(101) surface of α-cristobalite SiO<sub>2</sub> with 4.9 Q³ silanols/nm², band of the Si-O stretch of OH bonded to Si (mixed with the motion of the slab's own bonds; 2 modes per cell) at the reacting site after the step O-HfCl3* + tBuOH → O-HfCl2(OtBu)* + HCl (earlier: HfCl4 binds at O-H and loses Cl as HCl), 1.6 nm² cell by PBEsol (remark: such values missed their lab check in r2SCAN+rVV10; the product may have lower forms) → harmonic wavenumber (intensity-weighted mean) 956 cm-1